ordered Li₀.₅Na₀.₅PbCl₃ (R3) (R3 atomic arrangement with 100% mixed pairs) was studied in HSE, where its computed energy gap equals 4.8 eV.
Within HSE, SnSeTe (C2/m) (-1% isotropic strain within the (100) plane) is found to have a computed energy gap of 0.0 eV.
TaNb₅C₃N₃ (P3m1) was studied in BLYP, where its computed energy gap equals 0.0 eV.
KBrF₂ (R3̄m) was studied in RS-DDH, where its computed energy gap equals 6.9 eV.
Within HSE12, V₅Se₂ (I4/mmm) (using the Nb₅Se₂ cell parameters) is found to have a computed energy gap of 0.0 eV.
ordered Cd₀.₆Hg₀.₄Se₀.₄Te₀.₆ (Cm) (-0.8% isotropic strain within the (001) plane) was studied in r²SCAN, where its computed energy gap equals 0.0 eV.
A sheet of YI3 (on the lattice of NpI3) was studied in HSE, where its computed energy gap equals 2.9 eV.
Within r²SCAN0, InLaNa₂Se₄ (P2/m) is found to have a computed energy gap of 2.3 eV.
Within HSE06@PBE, an isolated sheet of bismuth oxide iodide (biaxially strained in plane by +1.5%) is found to have a computed energy gap of 2.2 eV.
Within HSE, BaCa3Pd6Cu2 (R3m) is found to have a computed energy gap of 0.0 eV.
Within HSE, NiCaSi₂ (Cmmm) is found to have a computed energy gap of 0.0 eV.
Within HSEsol+SOC, Sn₂Cu₂Ca (Cmcm) is found to have a computed energy gap of 0.0 eV.